compound	system	method	remark	⁷¹Ga quadrupole coupling constant (C_Q) [MHz]
amorphous Ga-Zn oxide (Ga:Zn = 2:1)	Ga atom (bonded to 4 O; to 5 O without the defect; 2.55 Å from the defect) at an O vacancy (charge +2; the missing O was bonded to 2 Ga and 1 Zn; nearest metals Zn at 1.7 Å, Ga at 2.2 Å, Ga at 2.6 Å, Ga at 3.1 Å and Zn at 3.1 Å)	HSE06 on r2SCAN geometries	such values missed their lab check; a learned potential made the glass; includes a lasting rearrangement of the glass	22.2